Calculated properties

Task: estimate the r2SCAN+rVV10 result for the reaction Si-O + NH3 → Si-NH2 + H-O of one molecule with one Si-O bond in compacted SiO<sub>2</sub> glass (one scissile bond of 1.65 Å selected for a low-lying transition state, with 4 O around the target Si and 2 Si around the leaving O, whose other bond is at 123° to it) (remark: the glass is a bond-switching model).
Answer: zero-point correction to the energy of the molecule beside the bond before it reacts (relative to the free gas and the empty glass) 0.16 eV, zero-point correction to the transition-state energy (relative to the free gas and the empty glass) 0.05 eV and zero-point correction to the reaction energy (from the free gas and the empty glass) 0.09 eV

Q: What does r2SCAN+rVV10 give for the reaction Si-O + H2 → Si-H + H-O of one molecule with one Si-O bond in a-Hf<sub>2</sub>Si<sub>2</sub>O<sub>5</sub>N<sub>2</sub> (for cleavage of one 1.64 Å bond selected for a low saddle-point energy, between the attacked Si (bonded to 3 O, 1 N) and the leaving O (bonded to 1 Si, 2 Hf, at 90° and 138° to the bond)) (remark: a learned potential made the glass)?
A: The zero-point correction to the energy of the molecule beside the bond before it reacts (relative to the free gas and the empty glass) is 0.09 eV.

Task: estimate the r2SCAN+rVV10 result for the reaction Si-O + H2S → Si-SH + H-O of one molecule with one Si-O bond in H-free amorphous silicon oxycarbide with 9 at.% C (Si<sub>42</sub>C<sub>10</sub>O<sub>64</sub> model) (one bond chosen as representative, 1.67 Å long, coordination 3 O + 1 C at the attacked Si and 2 Si at the leaving O, angle at that O 131°) (remark: the glass is a bond-switching model).
Answer: zero-point correction to the energy of the molecule beside the bond before it reacts (relative to the free gas and the empty glass) 0.05 eV and zero-point correction to the reaction energy (from the free gas and the empty glass) 0.18 eV

Task: estimate the r2SCAN+rVV10 result for the reaction Si-O + NH3 → Si-NH2 + H-O of one molecule with one Si-O bond in a-Zn<sub>2</sub>SiO<sub>4</sub> (single site picked for low TS energy, d(Si–O) = 1.63 Å, attacked Si coordination 4 O, leaving O coordination 1 Si + 2 Zn, angles to the bond at that O = 112°, 141°) (remark: a learned potential made the glass; other bonds change too; includes a lasting rearrangement of the glass).
Answer: zero-point correction to the energy of the molecule beside the bond before it reacts (relative to the free gas and the empty glass) 0.17 eV